{"formula": "Sr3Mn4O9", "sg": "P-6m2", "xc": "r2SCAN+U", "theoretical Eg [eV]": 1.01}
{"formula": "Na2PtH4", "sg": "I4/mmm", "xc": "r²SCAN", "theoretical Eg [eV]": 2.55}
{"formula": "sp-BeP2N4", "xc": "r²SCAN", "theoretical Eg [eV]": 4.17}
{"formula": "Ba2SiS4", "sg": "Pnma", "xc": "DD-RSH-CAM with spin-orbit coupling", "theoretical Eg [eV]": 4.99}